Calculated properties

Task: estimate the DFT-r2SCAN result for the (210) surface of NbMnP [Pnma] (ending in P over Nb).
Answer: tensile surface stress τ averaged over in-plane directions 1.3 N/m

Q: What does DFT-r2SCAN give for the (101) surface plane of BaZn₂Al₂ [I4/mmm] (top layer Zn, then Al)?
A: The tensile surface stress τ averaged over in-plane directions is 0.0 N/m.